DFT results

Calculations on monoclinic CaGaSbO₅ [#15] with r2SCAN (remark: without LO-TO splitting) yield a highest Γ-point phonon frequency of 832 1/cm. With HSE06+SOC, we obtain for conduction electrons in orthorhombic YAuO₃ [#57] a thermopower S with 1e+18 carriers/cm³ at 600 K of -790 μV K⁻¹, a thermopower S with 1e+19 carriers/cm³ at 600 K of -592 μV K⁻¹, a thermopower S with 1e+20 carriers/cm³ at 600 K of -393 μV K⁻¹ and a thermopower S with 1e+21 carriers/cm³ at 600 K of -195 μV K⁻¹. Calculations on conduction electrons in beta-NaAlO₂ with r2SCAN+SOC yield a thermopower S with 1e+18 carriers/cm³ at 300 K of -387 μV K⁻¹, a thermopower S with 1e+19 carriers/cm³ at 300 K of -198 μV K⁻¹ and a thermopower S with 1e+20 carriers/cm³ at 300 K of -61 μV K⁻¹. With r2SCAN+SOC, we obtain for conduction electrons in triclinic Y₁₁Nb₃O₂₄ [#1] (remark: The electrons are so heavy that they may hop rather than move in bands, which the calculation assumes) a maximum power factor divided by relaxation time at 300 K of 2.2 ×10¹⁰ W/(m K² s), a maximum power factor divided by relaxation time at 600 K of 1.8 ×10¹⁰ W/(m K² s) and a maximum power factor divided by relaxation time at 900 K of 1.6 ×10¹⁰ W/(m K² s). Calculations on orthorhombic Ba₄InSbO₈ [#65] with r2SCAN yield a mean Ba on-site force constant of 104 N/m, a mean In on-site force constant of 275 N/m, a mean Sb on-site force constant of 572 N/m and a mean O on-site force constant of 147 N/m. With r2SCAN, we obtain for trigonal BaMnP₂S₈ [#147] (at 300 K) a κ_lat of 1.3 W/(m·K), an isotopically pure κph of 1.3 W/(m·K), a polycrystalline lattice thermal conductivity (100 nm grain size) of 1.1 W/(m·K), a lattice thermal diffusivity αL of 0.79 mm²/s, a constant-volume heat capacity of 1.67 MJ/(m³ K) and a heat-capacity-weighted anharmonic linewidth-to-frequency ratio in percent of 3.0. Calculations on triclinic Li₃VO₄·8H₂O [#1] with r2SCAN+rVV10 and r2SCAN (remark: signs depend on the cell's orientation) yield a piezoelectric strain constant d31 of -0.1 pC/N, a piezoelectric strain constant d32 of 0.5 pC/N, a piezoelectric strain constant d33 of -1.2 pC/N, a piezoelectric strain constant d34 of -4.6 pC/N, a piezoelectric strain constant d35 of 5.4 pC/N and a piezoelectric strain constant d36 of 0.5 pC/N. Calculations on conduction electrons in rhombohedral MgSiF₆ [#148] with r2SCAN+SOC yield a thermopower S with 1e+18 carriers/cm³ at 600 K of -510 μV K⁻¹, a thermopower S with 1e+19 carriers/cm³ at 600 K of -314 μV K⁻¹ and a thermopower S with 1e+20 carriers/cm³ at 600 K of -136 μV K⁻¹. Calculations on triclinic CuZnW₂O₈ [#1] with HSE06 yield an optical dielectric constant of 4.70, a refraction index of 2.17, a linear birefringence of 0.206, a sub-bandgap reflectance of 0.136 and an electronic contribution to the polarizability of 17.5 Å³ per formula unit. Calculations on MgZnSe2 [Cm] with r2SCAN+rVV10 yield a square root of the per-axis mean-square displacement (MSD) of Mg at 0 K of 0.060 angstrom, a square root of the per-axis mean-square displacement (MSD) of Zn at 0 K of 0.049 angstrom and a square root of the per-axis mean-square displacement (MSD) of Se at 0 K of 0.044 angstrom. With HSE06+SOC, we obtain for conduction electrons in rhombohedral Ba₃Bi₂O₈ [#166] a thermopower S with 1e+18 carriers/cm³ at 600 K of -464 μV K⁻¹, a thermopower S with 1e+19 carriers/cm³ at 600 K of -270 μV K⁻¹ and a thermopower S with 1e+20 carriers/cm³ at 600 K of -106 μV K⁻¹. With HSE06+SOC, we obtain for conduction electrons in tetragonal NbBO₄ [#141] a thermopower S with 1e+18 carriers/cm³ at 600 K of -826 μV K⁻¹, a thermopower S with 1e+19 carriers/cm³ at 600 K of -627 μV K⁻¹, a thermopower S with 1e+20 carriers/cm³ at 600 K of -429 μV K⁻¹ and a thermopower S with 1e+21 carriers/cm³ at 600 K of -231 μV K⁻¹.